{"compound": "alpha-PbO2-type manganese(II) fluoride", "method": "r²SCAN+U", "highest phonon frequency ω_max [cm-1]": 499, "maximum longitudinal phonon frequency at the Gamma point [cm-1]": 499, "mean phonon frequency [cm-1]": 243, "first-moment Debye temperature [K]": 466, "width of the largest phonon bandgap [cm-1]": 0, "E_ZPE [meV atom⁻¹]": 45.2, "lab value": "MnF2 (rutile, P42/mnm): Debye temperature = 397.5 K (298 K, from elastic constants, from Hill average sound velocities at room temperature, ultrasonic pulse)"}
{"compound": "Mg3Te2Se", "space_group": "Cc", "method": "r²SCAN+rVV10", "highest phonon frequency ω_max [cm-1]": 311, "maximum longitudinal phonon frequency at the Gamma point [cm-1]": 311, "mean phonon frequency [cm-1]": 171, "first-moment Debye temperature [K]": 327, "width of the largest phonon bandgap [cm-1]": 83, "E_ZPE [meV atom⁻¹]": 31.7}
{"compound": "G-phase Ti6Ni7Al16", "method": "r²SCAN", "highest phonon frequency ω_max [cm-1]": 435, "mean phonon frequency [cm-1]": 260, "first-moment Debye temperature [K]": 498, "width of the largest phonon bandgap [cm-1]": 14, "E_ZPE [meV atom⁻¹]": 48.3, "isochoric specific heat capacity (298 K) [J/g·K]": 0.556}
{"compound": "BaFe2(SeO3)4", "space_group": "P2/c", "method": "r²SCAN+U", "highest phonon frequency ω_max [cm-1]": 853, "mean phonon frequency [cm-1]": 352, "first-moment Debye temperature [K]": 675, "width of the largest phonon bandgap [cm-1]": 115, "E_ZPE [meV atom⁻¹]": 65.5, "isochoric specific heat capacity (298 K) [J/g·K]": 0.479}
{"compound": "W5N6", "space_group": "P63/mcm", "method": "r²SCAN", "highest phonon frequency ω_max [cm-1]": 715, "mean phonon frequency [cm-1]": 414, "first-moment Debye temperature [K]": 794, "width of the largest phonon bandgap [cm-1]": 212, "E_ZPE [meV atom⁻¹]": 77.0, "isochoric specific heat capacity (298 K) [J/g·K]": 0.193}
{"compound": "Li8TaO6", "space_group": "P-1", "method": "r²SCAN", "highest phonon frequency ω_max [cm-1]": 776, "maximum longitudinal phonon frequency at the Gamma point [cm-1]": 771, "mean phonon frequency [cm-1]": 408, "first-moment Debye temperature [K]": 783, "width of the largest phonon bandgap [cm-1]": 15, "E_ZPE [meV atom⁻¹]": 75.9}
{"compound": "pertechnetyl fluoride", "space_group": "P21/c", "method": "r²SCAN+rVV10", "highest phonon frequency ω_max [cm-1]": 1028, "maximum longitudinal phonon frequency at the Gamma point [cm-1]": 1028, "mean phonon frequency [cm-1]": 404, "first-moment Debye temperature [K]": 775, "width of the largest phonon bandgap [cm-1]": 324, "E_ZPE [meV atom⁻¹]": 75.1}
{"compound": "μ-Nb7Co6", "method": "r²SCAN", "highest phonon frequency ω_max [cm-1]": 313, "mean phonon frequency [cm-1]": 181, "first-moment Debye temperature [K]": 347, "width of the largest phonon bandgap [cm-1]": 0, "E_ZPE [meV atom⁻¹]": 33.6, "isochoric specific heat capacity (298 K) [J/g·K]": 0.302}
{"compound": "Ca3Sc2(SeO3)6", "space_group": "R-3c", "method": "r²SCAN", "highest phonon frequency ω_max [cm-1]": 869, "maximum longitudinal phonon frequency at the Gamma point [cm-1]": 869, "mean phonon frequency [cm-1]": 356, "first-moment Debye temperature [K]": 683, "width of the largest phonon bandgap [cm-1]": 93, "E_ZPE [meV atom⁻¹]": 66.2}
{"compound": "RhIn3", "space_group": "P42/mnm", "method": "r²SCAN", "highest phonon frequency ω_max [cm-1]": 234, "mean phonon frequency [cm-1]": 116, "first-moment Debye temperature [K]": 222, "width of the largest phonon bandgap [cm-1]": 0, "E_ZPE [meV atom⁻¹]": 21.5, "isochoric specific heat capacity (298 K) [J/g·K]": 0.216}
{"compound": "AuCrSe2", "space_group": "R-3m", "method": "r²SCAN", "highest phonon frequency ω_max [cm-1]": 309}
{"compound": "PtCrSbO6", "space_group": "P42nm", "method": "r²SCAN+U", "highest phonon frequency ω_max [cm-1]": 805, "mean phonon frequency [cm-1]": 420, "first-moment Debye temperature [K]": 807, "width of the largest phonon bandgap [cm-1]": 146, "E_ZPE [meV atom⁻¹]": 78.2, "isochoric specific heat capacity (298 K) [J/g·K]": 0.340}
{"compound": "dibarium silicide", "space_group": "Pnma", "method": "r²SCAN", "remark": "may be too low, without LO-TO splitting", "highest phonon frequency ω_max [cm-1]": 227}
{"compound": "Na2BaCuV2O8", "space_group": "C2/c", "method": "r²SCAN", "highest phonon frequency ω_max [cm-1]": 938, "mean phonon frequency [cm-1]": 345, "first-moment Debye temperature [K]": 663, "width of the largest phonon bandgap [cm-1]": 289, "E_ZPE [meV atom⁻¹]": 64.2, "isochoric specific heat capacity (298 K) [J/g·K]": 0.568}
{"compound": "rhombohedral sodium niobate", "space_group": "R3c", "method": "r²SCAN", "highest phonon frequency ω_max [cm-1]": 916, "mean phonon frequency [cm-1]": 337, "first-moment Debye temperature [K]": 646, "width of the largest phonon bandgap [cm-1]": 177, "E_ZPE [meV atom⁻¹]": 62.7, "isochoric specific heat capacity (298 K) [J/g·K]": 0.600}
{"compound": "Gd2Be2GeO7", "space_group": "P-421m", "method": "r²SCAN", "highest phonon frequency ω_max [cm-1]": 1019, "maximum longitudinal phonon frequency at the Gamma point [cm-1]": 1003, "mean phonon frequency [cm-1]": 437, "first-moment Debye temperature [K]": 838, "width of the largest phonon bandgap [cm-1]": 63, "E_ZPE [meV atom⁻¹]": 81.3}
{"compound": "K3Y2ScS6", "space_group": "C2/m", "method": "r²SCAN+rVV10", "highest phonon frequency ω_max [cm-1]": 342, "maximum longitudinal phonon frequency at the Gamma point [cm-1]": 342, "mean phonon frequency [cm-1]": 187, "first-moment Debye temperature [K]": 359, "width of the largest phonon bandgap [cm-1]": 0, "E_ZPE [meV atom⁻¹]": 34.8}
{"compound": "Sr2CaAs2", "space_group": "Ibam", "method": "r²SCAN+rVV10", "highest phonon frequency ω_max [cm-1]": 286, "mean phonon frequency [cm-1]": 129, "first-moment Debye temperature [K]": 247, "width of the largest phonon bandgap [cm-1]": 0, "E_ZPE [meV atom⁻¹]": 23.9, "isochoric specific heat capacity (298 K) [J/g·K]": 0.329}
{"compound": "Ca2CuRh3O8", "space_group": "Cm", "method": "r²SCAN", "remark": "may be too low, without LO-TO splitting", "highest phonon frequency ω_max [cm-1]": 624}
{"compound": "Au2SnF8", "space_group": "P-1", "method": "r²SCAN+rVV10", "highest phonon frequency ω_max [cm-1]": 675, "maximum longitudinal phonon frequency at the Gamma point [cm-1]": 675, "mean phonon frequency [cm-1]": 272, "first-moment Debye temperature [K]": 521, "width of the largest phonon bandgap [cm-1]": 77, "E_ZPE [meV atom⁻¹]": 50.5}
{"compound": "Tl2GeS3", "space_group": "P-1", "method": "r²SCAN+rVV10", "highest phonon frequency ω_max [cm-1]": 437, "maximum longitudinal phonon frequency at the Gamma point [cm-1]": 437, "mean phonon frequency [cm-1]": 155, "first-moment Debye temperature [K]": 297, "width of the largest phonon bandgap [cm-1]": 77, "E_ZPE [meV atom⁻¹]": 28.8}
{"compound": "Be2(BO3)(OH)·H2O", "space_group": "P1", "method": "r²SCAN+rVV10", "highest phonon frequency ω_max [cm-1]": 3634, "maximum longitudinal phonon frequency at the Gamma point [cm-1]": 3634, "mean phonon frequency [cm-1]": 905, "first-moment Debye temperature [K]": 1737, "width of the largest phonon bandgap [cm-1]": 881, "E_ZPE [meV atom⁻¹]": 168.4}
{"compound": "AgCuHgSnS4", "space_group": "I-4", "method": "r²SCAN", "remark": "may be too low, without LO-TO splitting", "highest phonon frequency ω_max [cm-1]": 345}
{"compound": "KSrPS4", "space_group": "Pnma", "method": "r²SCAN+rVV10", "highest phonon frequency ω_max [cm-1]": 600, "maximum longitudinal phonon frequency at the Gamma point [cm-1]": 600, "mean phonon frequency [cm-1]": 219, "first-moment Debye temperature [K]": 421, "width of the largest phonon bandgap [cm-1]": 125, "E_ZPE [meV atom⁻¹]": 40.8}